Computed values

Q: What does r2SCAN+rVV10 give for P63mc CdSe(10-10) on P-3m1 CaZn2As2(0001)?
A: The ideal work of separation is 0.769 J m⁻², the shortest distance across the interface is 2.43 Å and the interfacial dipole shift is 0.597 eV.

Task: estimate the r2SCAN+rVV10 result for hexagonal PtSn(10-10) on top of cubic ZrIr3(110).
Answer: ideal work of separation 3.43 J m⁻², shortest distance across the interface 2.73 Å and work function difference (film minus the substrate) -0.163 eV